amorphous indium gallium oxide (In:Ga = 1:1 in atomic ratio) with interstitial oxygen, per-site values, averaged
functional: HSE06 (relaxed in HSE06) + transition-state theory with r2SCAN prefactors
remark: a learned potential made the glass; not checked against measurements; it may sooner change its charge at some sites; a lower hop is often missed
log10 of the lowest-barrier hop's rate per second (charge -2, the spare oxide ion moves on, at 100 °C): 1.7
log10 of the lowest-barrier hop's rate per second (charge -2, the spare oxide ion moves on, at 250 °C): 5.0
log10 of the lowest-barrier hop's rate per second (charge -2, the spare oxide ion moves on, at 400 °C): 6.9

an O vacancy holding one H in amorphous In-Ga oxide (In:Ga = 2:1), mean over sites
functional: HSE06 (relaxed in HSE06) + transition-state theory with r2SCAN prefactors
remark: a learned potential made the glass; not checked against measurements; in r2SCAN it would probably ionise first at some sites
log10 of the lowest-barrier hop's rate per second (charge +1, from H on metal to a hydroxyl, at 100 °C): -2.0
log10 of the lowest-barrier hop's rate per second (charge +1, from H on metal to a hydroxyl, at 250 °C): 2.3

Cl interstitial in amorphous In-Ga-Zn-O (In:Ga:Zn = 2:3:1), per-site values, averaged
functional: DD-PBE0 + transition-state theory with r2SCAN prefactors
remark: a learned potential made the glass; not checked against measurements; a lower hop is often missed; one hop doesn't show how mobile it is
log10 of the lowest-barrier hop's rate per second (charge -1, Cl moves to another place, at 100 °C): -2.4
log10 of the lowest-barrier hop's rate per second (charge -1, Cl moves to another place, at 250 °C): 2.0
log10 of the lowest-barrier hop's rate per second (charge -1, Cl moves to another place, at 400 °C): 4.4

an interstitial N2 molecule in amorphous Ga-Zn oxide (Ga:Zn = 1:2), mean over sites beside voids
functional: DD-PBE0 + transition-state theory with r2SCAN prefactors
remark: a learned potential made the glass; not checked against measurements; a lower hop is often missed; one hop doesn't show how mobile it is
log10 of the lowest-barrier hop's rate per second (charge 0, N2 moves to another place, at 100 °C): -10.0
log10 of the lowest-barrier hop's rate per second (charge 0, N2 moves to another place, at 250 °C): -3.8
log10 of the lowest-barrier hop's rate per second (charge 0, N2 moves to another place, at 400 °C): -0.3

an interstitial N2 molecule in amorphous In2O3, mean over sites beside voids
functional: r2SCAN + transition-state theory
remark: a learned potential made the glass; not checked against measurements; a lower hop is often missed; one hop doesn't show how mobile it is
log10 of the lowest-barrier hop's rate per second (charge 0, N2 moves to another place, at 100 °C): -6.9
log10 of the lowest-barrier hop's rate per second (charge 0, N2 moves to another place, at 250 °C): -1.4
log10 of the lowest-barrier hop's rate per second (charge 0, N2 moves to another place, at 400 °C): 1.7

Cl interstitial in amorphous In-Ga-Zn-O (In:Ga:Zn = 4:2:3), per-site values, averaged
functional: DD-PBE0 + transition-state theory with r2SCAN prefactors
remark: a learned potential made the glass; not checked against measurements; a lower hop is often missed; one hop doesn't show how mobile it is
log10 of the lowest-barrier hop's rate per second (charge -1, Cl moves to another place, at 100 °C): -3.0
log10 of the lowest-barrier hop's rate per second (charge -1, Cl moves to another place, at 250 °C): 1.5
log10 of the lowest-barrier hop's rate per second (charge -1, Cl moves to another place, at 400 °C): 4.0

O vacancy containing two H atoms in an a-InGaZnO4 model cooled at 270 K/ps, per-site values, averaged
functional: r2SCAN + transition-state theory
remark: a learned potential made the glass; not checked against measurements; in r2SCAN it would probably ionise first at some sites
log10 of the lowest-barrier hop's rate per second (charge 0, H moves among the metals, at 100 °C): 0.8

amorphous indium hafnium oxide (In:Hf = 5:1 in atomic ratio) with interstitial hydrogen, per-site values, averaged
functional: DD-PBE0 + transition-state theory with r2SCAN prefactors
remark: a learned potential made the glass; not checked against measurements; only 7 of 18 sites gave a value; in r2SCAN it would probably ionise first at some sites; a larger cell would probably lower r2SCAN's barrier at some sites
log10 of the lowest-barrier hop's rate per second (charge -1, from H on metal to a hydroxyl, at 100 °C): 2.6
log10 of the lowest-barrier hop's rate per second (charge -1, from H on metal to a hydroxyl, at 250 °C): 5.5
log10 of the lowest-barrier hop's rate per second (charge -1, from H on metal to a hydroxyl, at 400 °C): 7.2